{"compound": "hexagonal Ru7B3(0001)/bcc W(111) interface", "method": "r2SCAN+rVV10", "work of separation (WoS) [J m-2]": 6.01, "shortest interatomic distance across the interface [Å]": 2.43, "work function difference (Ru7B3 minus W) [eV]": 0.402}
{"compound": "Cr(110)–Nb-ended 211 MAX-type Nb2AlC(0001) interface", "method": "r2SCAN+rVV10", "interfacial cleavage energy [J m-2]": 4.58, "interfacial work of adhesion (bounded above by 2γ of the metal) [J m-2]": 4.58, "separation between the metal and substrate slabs [Å]": 2.42}
{"compound": "P-421m BaSe3(100) on C2221 Y3TaO7(110), fit 2", "method": "r2SCAN+rVV10", "work of separation (WoS) [J m-2]": 1.03, "shortest interatomic distance across the interface [Å]": 2.48, "interface dipole [eV]": 0.726}
{"compound": "cubic BeS(100)/tetragonal BaTe3(001) interface", "method": "r2SCAN+rVV10", "work of separation (WoS) [J m-2]": 0.762, "shortest interatomic distance across the interface [Å]": 2.43, "interface dipole [eV]": 1.35}
{"compound": "Cm InGa3N4(010) [wurtzite (11-20)] on I4/mmm Sr2ZnN2(001)", "method": "r2SCAN+rVV10", "work of separation (WoS) [J m-2]": 2.07, "shortest interatomic distance across the interface [Å]": 2.15, "interface dipole [eV]": 4.16}
{"compound": "trigonal SrZn2As2(0001)/cubic Xe(111) interface", "method": "r2SCAN+rVV10", "work of separation (WoS) [J m-2]": 0.190, "shortest interatomic distance across the interface [Å]": 4.34, "interface dipole [eV]": 0.0999}
{"compound": "hexagonal Hf5Si3(0001)/cubic Ge(111) interface", "method": "r2SCAN+rVV10", "remark": "this method failed a lab check: work of separation", "work of separation (WoS) [J m-2]": 2.89}
{"compound": "rhombohedral ZnSnF6(01-12)/hexagonal ZnO(11-20) interface", "method": "r2SCAN+rVV10", "work of separation (WoS) [J m-2]": 1.33, "shortest interatomic distance across the interface [Å]": 2.02, "interface dipole [eV]": 2.34}
{"compound": "body-centered tetragonal In(101)/cubic YPt3(111) interface", "method": "r2SCAN+rVV10", "work of separation (WoS) [J m-2]": 2.58, "shortest interatomic distance across the interface [Å]": 2.72, "work function difference (In minus YPt3) [eV]": -0.422}
{"compound": "Rh(111)–fluorite-type CdF2(110) interface", "method": "r2SCAN+rVV10", "remark": "this method failed a lab check: a work of adhesion's change between two substrates", "interfacial cleavage energy [J m-2]": 1.19, "interfacial work of adhesion (bounded above by 2γ of the metal) [J m-2]": 1.19, "Young's contact angle [°]": 124}
{"compound": "Pb(111)–Al-ended 211 MAX-type Nb2AlC(0001) interface", "method": "r2SCAN+rVV10", "interfacial cleavage energy [J m-2]": 1.60, "interfacial work of adhesion (bounded above by 2γ of the metal) [J m-2]": 0.931, "Young's contact angle [°]": 0, "separation between the metal and substrate slabs [Å]": 2.54}
{"compound": "tetragonal Fe2B(101)/cubic PbS(110) interface", "method": "r2SCAN+rVV10", "remark": "this method failed a lab check: work of separation", "work of separation (WoS) [J m-2]": 1.47}
{"compound": "cubic AuZn(100)/orthorhombic CuSbS2(001) interface", "method": "r2SCAN+rVV10", "remark": "this method failed a lab check: work of separation", "work of separation (WoS) [J m-2]": 1.07}
{"compound": "P3m1 CuScS2(11-20) on Immm CsS(101)", "method": "r2SCAN+rVV10", "work of separation (WoS) [J m-2]": 0.553, "shortest interatomic distance across the interface [Å]": 2.65, "interface dipole [eV]": 3.02}
{"compound": "cubic Ca3SnO(110)/zinc-blende ZnTe(110) interface", "method": "r2SCAN+rVV10", "work of separation (WoS) [J m-2]": 0.715, "shortest interatomic distance across the interface [Å]": 2.52, "interface dipole [eV]": -1.71}
{"compound": "C15 PrMg2(111)/trigonal CaMg2Bi2(0001) interface", "method": "r2SCAN+rVV10", "remark": "this method failed a lab check: work of separation", "work of separation (WoS) [J m-2]": 1.27}
{"compound": "cubic LaPd3(110)/NaTl-type LiGa(110) interface", "method": "r2SCAN+rVV10", "work of separation (WoS) [J m-2]": 2.77, "shortest interatomic distance across the interface [Å]": 2.44, "work function difference (LaPd3 minus LiGa) [eV]": 0.0789}
{"compound": "monoclinic MgV2O6(001)/tetragonal SnO2(100) interface", "method": "r2SCAN+rVV10", "work of separation (WoS) [J m-2]": 1.20, "shortest interatomic distance across the interface [Å]": 1.85, "interface dipole [eV]": -0.932}
{"compound": "bilayer Sb2Se3", "method": "r2SCAN+rVV10", "remark": "this method failed a lab check: work of separation", "reversible work of separation per unit interface area [J m-2]": 0.307}
{"compound": "rock-salt ErAs(100)/tetragonal Ba3TiS5(001) interface", "method": "r2SCAN+rVV10", "remark": "this method failed a lab check: work of separation", "work of separation (WoS) [J m-2]": 0.704}
{"compound": "Pm-3m K3OI(100) on Pm-3m SrTiO3(110), fit 3", "method": "r2SCAN+rVV10", "work of separation (WoS) [J m-2]": 0.581, "shortest interatomic distance across the interface [Å]": 2.32, "interface dipole [eV]": -1.59}
{"compound": "Cmcm Pd3Te2(110) on Fm-3m Au(111)", "method": "r2SCAN+rVV10", "work of separation (WoS) [J m-2]": 1.76, "shortest interatomic distance across the interface [Å]": 2.68, "work function difference (Pd3Te2 minus Au) [eV]": -0.326}
{"compound": "cubic Bi4Si3O12(110)/cubic GaAs(110) interface", "method": "r2SCAN+rVV10", "work of separation (WoS) [J m-2]": 0.635, "shortest interatomic distance across the interface [Å]": 1.83, "interface dipole [eV]": 0.0295}
{"compound": "trirutile Bi2MgO6(110)/fluorite CaF2(110) interface", "method": "r2SCAN+rVV10", "work of separation (WoS) [J m-2]": 0.912, "shortest interatomic distance across the interface [Å]": 2.10, "interface dipole [eV]": 2.19}
{"compound": "Pna21 ZnSiN2(010) on Pna21 MgSiN2(010)", "method": "r2SCAN+rVV10", "work of separation (WoS) [J m-2]": 4.84, "shortest interatomic distance across the interface [Å]": 1.75, "interface dipole [eV]": 0.978}
{"compound": "monoclinic TiO(001)/monoclinic Lu2WO6(100) interface", "method": "r2SCAN+rVV10", "remark": "this method failed a lab check: work of separation", "work of separation (WoS) [J m-2]": 2.35}
{"compound": "Ir(001)–monazite-type LaPO4(010) interface", "method": "r2SCAN+rVV10", "remark": "this method failed a lab check: a work of adhesion's change between two substrates", "interfacial cleavage energy [J m-2]": 0.910, "interfacial work of adhesion (bounded above by 2γ of the metal) [J m-2]": 0.906, "Young's contact angle [°]": 138}
{"compound": "orthorhombic Ag2GeS3(010)/tetragonal MgF2(110) interface", "method": "r2SCAN+rVV10", "work of separation (WoS) [J m-2]": 0.597, "shortest interatomic distance across the interface [Å]": 2.00, "interface dipole [eV]": -0.241}
{"compound": "Im-3m W(110) on F-43m GaN(110)", "method": "r2SCAN+rVV10", "remark": "this method failed a lab check: work of separation", "work of separation (WoS) [J m-2]": 3.24}
{"compound": "Pnma Co2Si(100) on P63/mmc Lu(0001), fit 2", "method": "r2SCAN+rVV10", "work of separation (WoS) [J m-2]": 4.66, "shortest interatomic distance across the interface [Å]": 2.31, "work function difference (Co2Si minus Lu) [eV]": 0.460}
{"compound": "orthorhombic Cu3Sn(100)/orthorhombic KO(111) interface", "method": "r2SCAN+rVV10", "remark": "this method failed a lab check: work of separation", "work of separation (WoS) [J m-2]": 0.444}
{"compound": "hexagonal Dy(10-10)/cubic Gd2O3(110) interface", "method": "r2SCAN+rVV10", "remark": "this method failed a lab check: work of separation", "work of separation (WoS) [J m-2]": 2.15}